Computed values

Task: estimate the Boltzmann equation in r2SCAN, with Mg's mass set to 112.4 result for Mg4Te3Se (P-4m2, no. 115) (temperature: 300, mass of: Mg, mass: 112.4).
Answer: relative coherence contribution to the lattice thermal conductivity at 300 K (BTE, r2SCAN, one element's mass changed) 1.21 %, four-phonon contribution to the total scattering rate of heat-carrying phonons at 300 K with one element's mass modified (BTE, r2SCAN) 14.2 %, phonon mean free path at 50% cumulative lattice thermal conductivity at 300 K (BTE, r2SCAN, one element's mass changed) 91.0 nm, r2SCAN phonon thermal conductivity in the a direction at 300 K from Boltzmann transport theory with one element's mass artificially altered 7.18 W/mK, r2SCAN lattice thermal conductivity κ_lat in the b direction at 300 K from the Boltzmann transport equation with one element's mass altered 7.18 W/mK and c-axis lattice thermal conductivity at 300 K from the Boltzmann transport equation in r2SCAN with the atomic mass of one element altered 6.16 W/mK

Q: What does Boltzmann equation in r2SCAN, with Se's mass set to 109 give for OsSbSe (P2_1/c, no. 14) (temperature: 300, mass of: Se, mass: 109.0)?
A: The relative coherence contribution to the lattice thermal conductivity at 300 K (BTE, r2SCAN, one element's mass changed) is 0.45 %, the four-phonon contribution to the total scattering rate of heat-carrying phonons at 300 K with one element's mass modified (BTE, r2SCAN) is 3.2 %, the phonon mean free path at 50% cumulative lattice thermal conductivity at 300 K (BTE, r2SCAN, one element's mass changed) is 73.8 nm, the r2SCAN phonon thermal conductivity in the a direction at 300 K from Boltzmann transport theory with one element's mass artificially altered is 21.97 W/mK, the r2SCAN lattice thermal conductivity κ_lat in the b direction at 300 K from the Boltzmann transport equation with one element's mass altered is 19.97 W/mK and the c-axis lattice thermal conductivity at 300 K from the Boltzmann transport equation in r2SCAN with the atomic mass of one element altered is 21.67 W/mK.

Q: What does Boltzmann equation in r2SCAN+rVV10, with Zn's mass set to 24.3 give for ZnTe (F-43m) (temperature: 300, grain: 20, mass of: Zn, mass: 24.3)?
A: The relative coherence contribution to the lattice thermal conductivity at 300 K (BTE, r2SCAN, one element's mass changed) is 1.05 %, the four-phonon contribution to the total scattering rate of heat-carrying phonons at 300 K with one element's mass modified (BTE, r2SCAN) is 23.4 %, the phonon mean free path at 50% cumulative lattice thermal conductivity at 300 K (BTE, r2SCAN, one element's mass changed) is 152.0 nm, the r2SCAN phonon thermal conductivity in the a direction at 300 K from Boltzmann transport theory with one element's mass artificially altered is 26.25 W/mK, the r2SCAN lattice thermal conductivity κ_lat in the b direction at 300 K from the Boltzmann transport equation with one element's mass altered is 26.25 W/mK and the c-axis lattice thermal conductivity at 300 K from the Boltzmann transport equation in r2SCAN with the atomic mass of one element altered is 26.25 W/mK.

Q: What does Boltzmann equation in r2SCAN+rVV10, with Mg's mass set to 65.4 give for Mg3ZnS4 (Pmn2_1, no. 31) (temperature: 300, mass of: Mg, mass: 65.4)?
A: The relative coherence contribution to the lattice thermal conductivity at 300 K (BTE, r2SCAN, one element's mass changed) is 1.23 %, the four-phonon contribution to the total scattering rate of heat-carrying phonons at 300 K with one element's mass modified (BTE, r2SCAN) is 17.3 %, the phonon mean free path at 50% cumulative lattice thermal conductivity at 300 K (BTE, r2SCAN, one element's mass changed) is 198.3 nm, the r2SCAN phonon thermal conductivity in the a direction at 300 K from Boltzmann transport theory with one element's mass artificially altered is 21.67 W/mK, the r2SCAN lattice thermal conductivity κ_lat in the b direction at 300 K from the Boltzmann transport equation with one element's mass altered is 20.74 W/mK and the c-axis lattice thermal conductivity at 300 K from the Boltzmann transport equation in r2SCAN with the atomic mass of one element altered is 20.25 W/mK.

Q: What does Boltzmann equation in r2SCAN, with Ba's mass set to 40.1 give for CaAl2Si2-type BaMg2As2 (temperature: 300, mass of: Ba, mass: 40.1)?
A: The relative coherence contribution to the lattice thermal conductivity at 300 K (BTE, r2SCAN, one element's mass changed) is 1.24 %, the four-phonon contribution to the total scattering rate of heat-carrying phonons at 300 K with one element's mass modified (BTE, r2SCAN) is 5.4 %, the phonon mean free path at 50% cumulative lattice thermal conductivity at 300 K (BTE, r2SCAN, one element's mass changed) is 28.6 nm, the r2SCAN phonon thermal conductivity in the a direction at 300 K from Boltzmann transport theory with one element's mass artificially altered is 8.21 W/mK, the r2SCAN lattice thermal conductivity κ_lat in the b direction at 300 K from the Boltzmann transport equation with one element's mass altered is 8.21 W/mK and the c-axis lattice thermal conductivity at 300 K from the Boltzmann transport equation in r2SCAN with the atomic mass of one element altered is 5.69 W/mK.

Q: What does Boltzmann equation in r2SCAN, with Be's mass set to 24.3 give for ZnBeO2 (I-42d, no. 122) (temperature: 300, mass of: Be, mass: 24.3)?
A: The relative coherence contribution to the lattice thermal conductivity at 300 K (BTE, r2SCAN, one element's mass changed) is 1.00 %, the four-phonon contribution to the total scattering rate of heat-carrying phonons at 300 K with one element's mass modified (BTE, r2SCAN) is 4.0 %, the phonon mean free path at 50% cumulative lattice thermal conductivity at 300 K (BTE, r2SCAN, one element's mass changed) is 143.8 nm, the r2SCAN phonon thermal conductivity in the a direction at 300 K from Boltzmann transport theory with one element's mass artificially altered is 27.94 W/mK, the r2SCAN lattice thermal conductivity κ_lat in the b direction at 300 K from the Boltzmann transport equation with one element's mass altered is 27.94 W/mK and the c-axis lattice thermal conductivity at 300 K from the Boltzmann transport equation in r2SCAN with the atomic mass of one element altered is 22.03 W/mK.

Q: What does Boltzmann equation in r2SCAN+rVV10, with S's mass set to 79 give for ZnAlAsS (R3m, no. 160) (temperature: 300, mass of: S, mass: 79.0)?
A: The relative coherence contribution to the lattice thermal conductivity at 300 K (BTE, r2SCAN, one element's mass changed) is 0.50 %, the four-phonon contribution to the total scattering rate of heat-carrying phonons at 300 K with one element's mass modified (BTE, r2SCAN) is 9.3 %, the phonon mean free path at 50% cumulative lattice thermal conductivity at 300 K (BTE, r2SCAN, one element's mass changed) is 121.2 nm, the r2SCAN phonon thermal conductivity in the a direction at 300 K from Boltzmann transport theory with one element's mass artificially altered is 16.12 W/mK, the r2SCAN lattice thermal conductivity κ_lat in the b direction at 300 K from the Boltzmann transport equation with one element's mass altered is 16.12 W/mK and the c-axis lattice thermal conductivity at 300 K from the Boltzmann transport equation in r2SCAN with the atomic mass of one element altered is 15.19 W/mK.

Q: What does Boltzmann equation in r2SCAN, with Zn's mass set to 112.4 give for BeZnSi2P4 (I-4) (temperature: 300, grain: 20, mass of: Zn, mass: 112.4)?
A: The relative coherence contribution to the lattice thermal conductivity at 300 K (BTE, r2SCAN, one element's mass changed) is 0.19 %, the four-phonon contribution to the total scattering rate of heat-carrying phonons at 300 K with one element's mass modified (BTE, r2SCAN) is 4.9 %, the phonon mean free path at 50% cumulative lattice thermal conductivity at 300 K (BTE, r2SCAN, one element's mass changed) is 571.2 nm, the r2SCAN phonon thermal conductivity in the a direction at 300 K from Boltzmann transport theory with one element's mass artificially altered is 31.32 W/mK, the r2SCAN lattice thermal conductivity κ_lat in the b direction at 300 K from the Boltzmann transport equation with one element's mass altered is 31.32 W/mK and the c-axis lattice thermal conductivity at 300 K from the Boltzmann transport equation in r2SCAN with the atomic mass of one element altered is 28.19 W/mK.

Task: estimate the Boltzmann equation in r2SCAN, with As's mass set to 121.8 result for CuPt-ordered GaAlAs2 (R3m, no. 160) (temperature: 300, mass of: As, mass: 121.8).
Answer: relative coherence contribution to the lattice thermal conductivity at 300 K (BTE, r2SCAN, one element's mass changed) 0.13 %, four-phonon contribution to the total scattering rate of heat-carrying phonons at 300 K with one element's mass modified (BTE, r2SCAN) 11.0 %, phonon mean free path at 50% cumulative lattice thermal conductivity at 300 K (BTE, r2SCAN, one element's mass changed) 457.6 nm, r2SCAN phonon thermal conductivity in the a direction at 300 K from Boltzmann transport theory with one element's mass artificially altered 53.37 W/mK, r2SCAN lattice thermal conductivity κ_lat in the b direction at 300 K from the Boltzmann transport equation with one element's mass altered 53.37 W/mK and c-axis lattice thermal conductivity at 300 K from the Boltzmann transport equation in r2SCAN with the atomic mass of one element altered 47.76 W/mK

Q: What does Boltzmann equation in r2SCAN, with Si's mass set to 72.6 give for B20 OsSi (temperature: 300, mass of: Si, mass: 72.6)?
A: The relative coherence contribution to the lattice thermal conductivity at 300 K (BTE, r2SCAN, one element's mass changed) is 0.80 %, the four-phonon contribution to the total scattering rate of heat-carrying phonons at 300 K with one element's mass modified (BTE, r2SCAN) is 3.8 %, the phonon mean free path at 50% cumulative lattice thermal conductivity at 300 K (BTE, r2SCAN, one element's mass changed) is 43.1 nm, the r2SCAN phonon thermal conductivity in the a direction at 300 K from Boltzmann transport theory with one element's mass artificially altered is 11.91 W/mK, the r2SCAN lattice thermal conductivity κ_lat in the b direction at 300 K from the Boltzmann transport equation with one element's mass altered is 11.91 W/mK and the c-axis lattice thermal conductivity at 300 K from the Boltzmann transport equation in r2SCAN with the atomic mass of one element altered is 11.91 W/mK.

Q: What does Boltzmann equation in r2SCAN+D4, with S's mass set to 79 give for Ge4Se3S (P-1, no. 2) (temperature: 300, mass of: S, mass: 79.0)?
A: The relative coherence contribution to the lattice thermal conductivity at 300 K (BTE, r2SCAN, one element's mass changed) is 4.00 %, the four-phonon contribution to the total scattering rate of heat-carrying phonons at 300 K with one element's mass modified (BTE, r2SCAN) is 11.0 %, the phonon mean free path at 50% cumulative lattice thermal conductivity at 300 K (BTE, r2SCAN, one element's mass changed) is 27.6 nm, the r2SCAN phonon thermal conductivity in the a direction at 300 K from Boltzmann transport theory with one element's mass artificially altered is 4.96 W/mK, the r2SCAN lattice thermal conductivity κ_lat in the b direction at 300 K from the Boltzmann transport equation with one element's mass altered is 5.15 W/mK and the c-axis lattice thermal conductivity at 300 K from the Boltzmann transport equation in r2SCAN with the atomic mass of one element altered is 2.01 W/mK.

Task: estimate the Boltzmann equation in r2SCAN, with Al's mass set to 69.7 result for Ga3AlSb4 (P-43m, no. 215) (temperature: 300, mass of: Al, mass: 69.7).
Answer: relative coherence contribution to the lattice thermal conductivity at 300 K (BTE, r2SCAN, one element's mass changed) 0.56 %, four-phonon contribution to the total scattering rate of heat-carrying phonons at 300 K with one element's mass modified (BTE, r2SCAN) 19.9 %, phonon mean free path at 50% cumulative lattice thermal conductivity at 300 K (BTE, r2SCAN, one element's mass changed) 752.6 nm, r2SCAN phonon thermal conductivity in the a direction at 300 K from Boltzmann transport theory with one element's mass artificially altered 38.43 W/mK, r2SCAN lattice thermal conductivity κ_lat in the b direction at 300 K from the Boltzmann transport equation with one element's mass altered 38.43 W/mK and c-axis lattice thermal conductivity at 300 K from the Boltzmann transport equation in r2SCAN with the atomic mass of one element altered 38.43 W/mK